binary-encounter-Bethe (BEB) theory on G0W0 levels//ωB97X-D3(BJ) gives gaseous CoI2 (name: cobalt diiodide) (remark: not checked against measurements) a maximum total EI cross section of 13.8 Å² and an incident electron energy at maximum ionization cross section of 60 eV. RPBE//rev-vdW-DF2 predicts that the reaction CH2CCH* → CH2CC* + H* on Al-terminated Ni2Al3(10-11) (remark: not checked against measurements) has a reaction energy E_rxn, non-interacting separate adsorbates of 0.54 eV. ωB97M-V/SMD//B3LYP-D4 gives the first-formed intermediate in the aqueous reaction of H3PO4 with the AlN model cluster AlCl2(H2O)-NH2 that cleaves the aluminum–nitrogen bond (3 further explicit waters, etchant at 1 mol/L, a path on which the metal first binds the new group; at this point: with the bond whole and a new group other than water on the metal) a Wiberg bond index (WBI) for the Al-N bond to the departing group of 0.39, an IAO partial charge of the central Al of 1.20 e and an IAO partial charge of the leaving nitrogen atom of -0.80 e. RPBE on r²SCAN geometries predicts that Ni diffusion by exchange with a vacancy in molybdenum phosphide [P-6m2] (on Mo's site, paired with a vacancy of Mo) (remark: not checked against measurements) has an E_b(solute–vacancy), with E_b > 0 for attraction of 0.12 eV. r2SCAN gives the (10-10) surface of InN [P63mc] (wurtzite structure, 18.4 Å slab, relaxed in the 1×1 cell, cut between atomic planes 2.05 Å apart, with In and N outermost on both sides, for the In atom 0.27 Å below the outermost atom) an outward displacement from the ideal bulk position of -0.27 Å, a displacement parallel to the surface from the ideal bulk site of 0.18 Å, a partial charge from Bader analysis of 1.41 e and a minimum In-N distance of 2.041 Å. RPBE//rev-vdW-DF2 predicts that AlH2I on η2-CuAl(001) with mixed Al/Cu termination (cell axes ordered b < c < a) (remark: the same calculation in rev-vdW-DF2 missed its lab check) has an adsorption energy, with more negative values meaning stronger binding of -1.69 eV and a formation energy referenced to solid Al and gas-phase HI and H2 of -1.80 eV. optB88-vdW//rev-vdW-DF2 gives the reaction NiCp(NO)* → Ni(cyclo[CCHCHCHCH])(NO)* + H* on Ni/Si-terminated NiSi(010) (axes b < a < c) (remark: this method puts whole depositions too far uphill; an adsorbate's ring lies on the surface, and has nearly left its metal) a reaction energy E_rxn, non-interacting separate adsorbates of -0.07 eV. RPBE on rescaled r²SCAN geometries gives S at an interstitial site (S_{i}) in titanium disilicide [Fddd] (another low site, S takes a site of Si and pushes that atom out, S next to 5 Ti and 6 Si, host Si displaced off the lattice sites, 0.04 Å from the nearest ideal Si site) (remark: not checked against measurements; the lowest interstitial has a host atom off its site, which may take a high barrier to reach) a ZPE-uncorrected site energy measured from the r2SCAN-preferred sulfur site (coordination of 5 Ti and 4 Si, host silicon displaced off the lattice sites) of 0.08 eV. PBEsol predicts that the band of the symmetric N-H stretch of NH2 bonded to Si (2 modes per cell) at the reacting site before the step N-H* + HfCl4 → N-HfCl3* + HCl on NH2/NH-terminated amorphous Si3N4 (4.3 NH2/nm², 4.3 NH/nm²) (1.2 nm² cell) (remark: such values missed their lab check in r2SCAN+rVV10; one small patch, and a learned potential made the glass) has an intensity-weighted band centre (harmonic) of 3397 cm⁻¹. RPBE//rev-vdW-DF2 gives the reaction Ru(dmpd)2* → Ru(CH3C(CH)CHC(CH2)CH3)(dmpd)* + H* on Ru(0001) (dmpd: 2,4-dimethylpentadienyl) a transition-state energy referenced to the vapour-phase reactant of 1.31 eV. HSE06 on r²SCAN geometries gives an O atom (bonded to 3 Ga and 1 Zn; 2.40 Å from the defect) at an O vacancy with one H 3.0 Å away (charge -1; as H on metal; the missing O was bonded to 2 Ga and 2 Zn; the metals nearest to the vacant site are Ga at 1.1 Å, Ga at 1.7 Å, Zn at 2.5 Å, Ga at 3.2 Å and Zn at 3.4 Å) in amorphous gallium zinc oxide with an atomic Ga:Zn ratio of 2:1 (remark: such values missed their lab check; a learned potential made the glass; metals trap two of the electrons; includes a lasting rearrangement of the glass) an oxygen-17 quadrupolar coupling C_Q of 2.60 MHz. TASK on r²SCAN geometries gives cubic SrTiO3 (Pm-3m) doped with Cl on 1.23% of the O sites (6.2×10²⁰ cm⁻³) (periodic array of neutral dopants, at the undoped r2SCAN lattice, no spin-orbit coupling) (remark: not checked against measurements; forms that distort the whole host were lower) a Fermi level position above the conduction band edge of the undoped host in the rigid-band approximation (RBA) at the same electron count of 0.102 eV and a D(E_F) for rigid bands of the pure host at matched electron density of 1e+22 per eV per cm³. DD-r²SCAN predicts that interstitial O (O_{i}) in monoclinic gallium oxide (net spin 0 μB at charge 0 and 1 μB at charge -1, in a metastable form at charge 0) (remark: a lower electronic state was found; one charge is never the lowest (negative U); one vibration describes it poorly; such barriers missed their lab check, and real ones can be far lower) has a classical electron capture barrier at charge 0 from the configuration coordinate diagram of 0.68 eV. transition-state theory on PBEsol with r²SCAN+rVV10's prefactor predicts that isolated Pt(ads) on biaxially strained Cu(100) (ε = −3%, compressive) (remark: not checked against measurements) has a rate constant k_hop(25 °C) per path, easiest direction of 0.0010 s⁻¹, a rate constant k_hop(100 °C) per path, easiest direction of 1.3 s⁻¹, a rate constant k_hop(250 °C) per path, easiest direction of 4300 s⁻¹ and a rate constant k_hop(400 °C) per path, easiest direction of 380000 s⁻¹. LAK on r²SCAN geometries gives an H atom (of a hydroxyl; nearest O at 0.977 and 1.93 Å; its O has Zn at 2.03 Å (which has 5 O), Zn at 2.19 Å (3 O), Zn at 2.19 Å (5 O)) at interstitial H (charge -1; as a hydroxyl; nearest metals Zn at 2.5 Å, Zn at 2.6 Å, Zn at 2.7 Å, Zn at 2.7 Å and Zn at 2.8 Å) in amorphous indium zinc oxide with an atomic In:Zn ratio of 1:3 (remark: such values missed their lab check, which had only other elements; a learned potential made the glass; it may ionize in a larger cell; metals trap two of the electrons, and in HSE06 such forms are almost never as stable as charge +1; includes a lasting rearrangement of the glass) a ²H quadrupole coupling constant C_Q of 0.257 MHz and an electric-field-gradient (EFG) asymmetry η of 0.05. r²SCAN+rVV10 gives an S atom (bonded to 6 F) of intact adsorbed SF6 on clean monoclinic ZrO2(-111) slab (coverage 0.75 per nm²) a length of the shortest sulfur–fluorine bond of 1.56 Å, a longest S–F bond length of 1.60 Å and a height relative to the topmost heavy atom of the surface before adsorption of 2.5 Å.